Computed values

- CrSe2, sheet, +4% uniaxial strain in its plane, at right angles to a shortest lattice vector, other dimensions held: SevenNet-l3i5 (machine-learned potential) energy relative to the unstrained cell 6.816 meV/atom, uniaxial stress, positive in tension 1.508 N/m
- KLaTi2O6 in Amm2, +1% biaxial strain in (001), no Poisson relaxation: PW91 energy relative to the unstrained cell 2.783 meV/atom, mean in-plane stress, positive in tension 3.601 GPa
- chalcopyrite cadmium germanium arsenide, ε_biax = +1.5% in the (001) plane: SCAN energy relative to the unstrained cell 1.866 meV/atom, mean in-plane stress, positive in tension 1.141 GPa
- Ge13Si in R3m, +3% biaxial strain in the (10-10) plane: PBEsol energy relative to the unstrained cell 17.78 meV/atom, mean in-plane stress, positive in tension 4.007 GPa
- GeSiO4 in C2, uniaxial strain ∥ [001]: +4.5%: rigid-ion Morse (force field) (remark: doubtful) energy relative to the unstrained cell 5.714 meV/atom, uniaxial stress, positive in tension 2.603 GPa
- VTiCN in R3m, uniaxially strained by -1.5% along [0001], zero transverse strain: GFN1-xTB (tight binding) energy relative to the unstrained cell 1.929 meV/atom, uniaxial stress, positive in tension -5.199 GPa
- parkerite-type Pd3Bi2Se2, ε_biax = +1% in the (100) plane: PET-OMat-S (machine-learned potential) energy relative to the unstrained cell 1.031 meV/atom, mean in-plane stress, positive in tension 0.702 GPa
- Cs2SnBr2I4 in Imm2, uniaxial strain ∥ [001]: +0.8%: PBE energy relative to the unstrained cell 0.073 meV/atom, uniaxial stress, positive in tension 0.071 GPa